First-principles data

Q: What does r2SCAN give for ZnCuMo2O8 (P-1)?
A: The distance from O to its farthest first-shell neighbor is 2.201 angstrom.

Q: What does r2SCAN give for ordered InGa$_{0.5}$Al$_{0.5}$O$_3$ (Cm, no. 8) (+0.5% biaxial strain parallel to (010))?
A: The distance from O to its farthest first-shell neighbor is 2.182 angstrom and the strain component in the direction normal to (010) is -0.296 %.

Q: What does r2SCAN give for ordered Ge$_{0.5}$Sn$_{0.25}$Si$_{0.25}$O$_2$ (Pmmm, no. 47) (uniaxial [001] strain of -2%)?
A: The distance from O to its farthest first-shell neighbor is 1.970 angstrom and the strain averaged over the two transverse directions is 0.211 %.

Task: estimate the HSE06+D3 result for C6H7N3OS (P21/c) (at 2 GPa).
Answer: distance from O to its farthest first-shell neighbor 1.251 angstrom and dilatation ΔV/V -11.64 %

Q: What does r2SCAN+D3(BJ) give for C5H8NO3PS (P21/c) (at 4.5 GPa)?
A: The distance from O to its farthest first-shell neighbor is 1.587 angstrom and the dilatation ΔV/V is -14.19 %.

Task: estimate the HSE06 result for SrNbNO$_2$ (Ima2, no. 46) (under 10 GPa).
Answer: distance from O to its farthest first-shell neighbor 1.984 angstrom and dilatation ΔV/V -5.928 %

Task: estimate the HSE06+D3 result for C$_{11}$H$_{13}$ClN$_2$O (P$\bar{1}$, no. 2) (uniaxial [100] strain of +1%).
Answer: distance from O to its farthest first-shell neighbor 1.004 angstrom

Task: estimate the r2SCAN result for Rb4O8ICl3 (Imm2) (-2% uniaxial strain along [010]).
Answer: distance from O to its farthest first-shell neighbor 1.869 angstrom and strain averaged over the two transverse directions 0.448 %

Q: What does HSE06+D3 give for C2H6N10O2 (P-1)?
A: The distance from O to its farthest first-shell neighbor is 1.303 angstrom.

Task: estimate the r2SCAN+D3(BJ) result for C3H6O (P21/c) (at 3 GPa).
Answer: distance from O to its farthest first-shell neighbor 1.217 angstrom and dilatation ΔV/V -15.52 %

Q: What does r2SCAN give for Te₂SeSO₈ (Cm, monoclinic) (+0.5% [010] uniaxial strain)?
A: The distance from O to its farthest first-shell neighbor is 2.060 angstrom and the strain averaged over the two transverse directions is -0.088 %.

Q: What does PBEsol give for ordered Mg$_{0.25}$Zn$_{0.75}$O (Pm, no. 6) (uniaxial [001] strain of -0.75%)?
A: The distance from O to its farthest first-shell neighbor is 1.990 angstrom and the strain averaged over the two transverse directions is 0.272 %.

Task: estimate the HSE06 result for Cd4OS3 (Pmn21) (+3% uniaxial strain along [100]).
Answer: distance from O to its farthest first-shell neighbor 2.235 angstrom and strain averaged over the two transverse directions -1.141 %

Q: What does r2SCAN+D3(BJ) give for C8H12O4 (P-1) (at 2 GPa)?
A: The distance from O to its farthest first-shell neighbor is 1.217 angstrom.

Q: What does r2SCAN give for calcium ferrite-type CaAl$_2$O$_4$ (-1.5% biaxial strain parallel to (001))?
A: The distance from O to its farthest first-shell neighbor is 1.978 angstrom and the strain component in the direction normal to (001) is 0.968 %.

Q: What does r2SCAN+D3(BJ) give for C$_{24}$H$_{20}$O$_4$ (P2$_1$/c, no. 14) (under 2 GPa)?
A: The distance from O to its farthest first-shell neighbor is 1.437 angstrom.

Q: What does HSE06+D3 give for PNO2F6 (C2/m) (at 1 GPa)?
A: The distance from O to its farthest first-shell neighbor is 1.122 angstrom and the dilatation ΔV/V is -4.253 %.

Task: estimate the PBEsol result for LiCrO$_2$ (C2/m, no. 12) (+0.75% biaxial strain parallel to (001)).
Answer: distance from O to its farthest first-shell neighbor 2.130 angstrom and strain component in the direction normal to (001) -0.424 %

Q: What does HSE06 give for Ca$_3$WO$_6$ (P2$_1$/c, no. 14) (under 4.5 GPa)?
A: The distance from O to its farthest first-shell neighbor is 1.923 angstrom and the dilatation ΔV/V is -3.189 %.

Task: estimate the HSE06+D3 result for C$_{10}$H$_6$Br$_2$N$_2$O$_4$ (P$\bar{1}$, no. 2).
Answer: distance from O to its farthest first-shell neighbor 1.225 angstrom

Q: What does r2SCAN give for ZrMnO4 (P21/c) (at 1.5 GPa)?
A: The distance from O to its farthest first-shell neighbor is 2.123 angstrom and the dilatation ΔV/V is -0.701 %.

Task: estimate the r2SCAN result for Bi2RuTiO6 (C2/m) (at 12 GPa).
Answer: distance from O to its farthest first-shell neighbor 1.977 angstrom and dilatation ΔV/V -7.360 %

Task: estimate the r2SCAN result for Ga$_4$TiO$_8$ (C2/m, no. 12) (under 2 GPa).
Answer: distance from O to its farthest first-shell neighbor 2.058 angstrom and dilatation ΔV/V -1.207 %

Task: estimate the r2SCAN result for PbTiGeO5 (C2/c).
Answer: distance from O to its farthest first-shell neighbor 2.002 angstrom